Simulation summary

Calculations on monoclinic Bi1 I2 (C2/m, no. 12) with rev-vdW-DF2 yield a mass density of 6.234 g/cm3, a mean nearest-neighbor separation of 3.108 Å, an a-axis lattice constant of 14.90 Å, a b of 4.366 Å, a c-axis lattice parameter of 10.42 Å and an angle between the a and c axes of the conventional cell of 133.3 °.
With r2SCAN, we obtain for tetragonal Mo4 Nb1 Ti3 (P4/mmm, no. 123) a mass density of 8.056 g/cm3, a mean nearest-neighbor separation of 2.748 Å, an a-axis lattice constant of 4.488 Å, a c-axis lattice parameter of 6.347 Å and a mean Ti-site bond distance (CN = 8) of 2.749 Å.
With r2SCAN, we obtain for rhombohedral B7 N1 P6 (R3m, no. 160) a mass density of 3.008 g/cm3, a mean nearest-neighbor separation of 1.877 Å, an a-axis lattice constant of 3.136 Å, a c-axis lattice parameter of 53.57 Å and a B-site bond distance averaged over the first neighbor shell of 1.916 Å.
With r2SCAN, we obtain for BaSrCu3O5 (C2/m) (C2/m order with 100% unlike pairs) a mass density of 5.824 g/cm3, a mean nearest-neighbor separation of 2.063 Å, an a-axis lattice constant of 7.888 Å, a b of 7.350 Å, a c-axis lattice parameter of 9.947 Å and an angle between the a and c axes of the conventional cell of 101.4 °.
With r2SCAN, we obtain for tetragonal Br2 Ca3 Fe2 O5 (I4/mmm, no. 139) a mass density of 4.079 g/cm3, a mean nearest-neighbor separation of 2.262 Å, an a-axis lattice constant of 3.866 Å, a c-axis lattice parameter of 25.70 Å and a mean Br-site bond distance (CN = 14) of 3.466 Å.
Calculations on tetragonal Cu2 Mg1 Sc3 (P4/mmm, no. 123) with r2SCAN yield a mass density of 4.122 g/cm3, a mean nearest-neighbor separation of 2.853 Å, an a-axis lattice constant of 3.250 Å, a c-axis lattice parameter of 10.92 Å and a mean Cu-site bond distance (CN = 8) of 2.799 Å.
Calculations on Fe4CoSn2 (R-3m) with PBEsol yield a mass density of 9.189 g/cm3, a mean nearest-neighbor separation of 2.480 Å, an a-axis lattice constant of 4.159 Å, a c-axis lattice parameter of 18.81 Å and a mean Sn-site bond distance (CN = 14) of 2.812 Å.
With PBEsol, we obtain for cubic O4 Pb1 Sr3 (Pm-3m, no. 221) a mass density of 6.524 g/cm3, a mean nearest-neighbor separation of 2.571 Å, an a-axis lattice constant of 5.142 Å and a mean Pb-site bond distance (CN = 6) of 2.571 Å.